Simulation summary

* ordered ScSi0.75Ge0.25 in Cm: DFT-r2SCAN atomic volume 18.3 Å3/atom
* barium calcium lead sulfide (BaCa2Pb3S6) in C2/m: DFT-PBEsol atomic volume 25.7 Å3/atom
* BeCu2GeS4 in I-42m: PET-OMAD-S (machine-learned potential) atomic volume 16.8 Å3/atom
* Mg-Cd-Nd compound Mg2CdNd in Fm-3m: HSE12 atomic volume 25.7 Å3/atom
* Mg2ZnCu3 in R-3m: LAK atomic volume 15.1 Å3/atom
* NbMoSSe3 in P3m1: r2SCAN+D3(BJ) atomic volume 20.6 Å3/atom
* aluminum indium gallium oxide (AlInGa2O6) in Cm: r2SCAN+D3(BJ) atomic volume 10.9 Å3/atom
* La2Y4SnSiC2 in I4/mmm: DFT-HSE06 atomic volume 24.4 Å3/atom
* AlIn2GaTe2SeS in Cm: r2SCAN+D3(BJ) atomic volume 30.4 Å3/atom
* barium lead zirconium oxide (BaPbZr2O6) in Imm2: SevenNet-l3i5+D3(BJ) (machine-learned potential) atomic volume 15.0 Å3/atom
* KGaGeSe3S in P1: HISS atomic volume 28.7 Å3/atom
* Li2HgCl3I in P1: rev-vdW-DF2 atomic volume 27.8 Å3/atom
* In4P2AsSb in P-4m2: DFT-r2SCAN atomic volume 28.6 Å3/atom
* Sc-Al compound ScAl2 in P6/mmm: DFT-PBEsol atomic volume 18.0 Å3/atom
* strontium niobium oxide (Sr2NbO4) in I4/mmm, at 20 GPa: AM05 atomic volume 13.1 Å3/atom
* ZrVCSi in P-3m1: rVV10 atomic volume 14.0 Å3/atom
* lanthanum silver telluride (LaAgTe) in P4/nmm, +1.5% uniaxial strain along [100]: vdW-DF2 atomic volume 33.1 Å3/atom
* cadmium tin sulfide (CdSn4S5) in R-3m: DFT-PBEsol atomic volume 22.9 Å3/atom
* GaSnSe3 in P-31m, +1.5% biaxial strain in the (0001) plane: r2SCAN+rVV10 atomic volume 26.4 Å3/atom
* Hf4CoAl in I422: DFT-r2SCAN atomic volume 18.8 Å3/atom
* magnesium platinum oxide (MgPtO3) in R3c: DFT-r2SCAN atomic volume 10.5 Å3/atom
* Ta3V2CN4 in P-6m2: PET-OMat-S (machine-learned potential) atomic volume 10.2 Å3/atom
* Ag-Au compound Ag3Au5 in Amm2: PET-OMAD-S (machine-learned potential) atomic volume 16.8 Å3/atom
* ordered Ta0.8Nb0.2N in P-6m2: DFT-PBEsol atomic volume 10.6 Å3/atom
* In3PS3 in Cm: DFT-r2SCAN atomic volume 27.0 Å3/atom
* Ba2Ga4TeSe7 in Pm: BEEF-vdW atomic volume 31.5 Å3/atom
* Al3P2Sb in I-4m2, +2% biaxial strain in the (001) plane: DFT-PBEsol atomic volume 23.4 Å3/atom
* Sr3Bi2Se4Te2 in R-3m: HSE06+D3(BJ) atomic volume 30.0 Å3/atom
* BeZnSi2As4 in I-4: SCAN0 atomic volume 19.8 Å3/atom
* Ta-Cr compound Ta4Cr3 in P6/mmm: DFT-r2SCAN atomic volume 15.3 Å3/atom
* Sn5Si2C in Cmm2: DFT-HSE06 atomic volume 25.3 Å3/atom
* tantalum nickel phosphide (TaNiP) in P63/mmc: PET-OMat-S (machine-learned potential) atomic volume 13.5 Å3/atom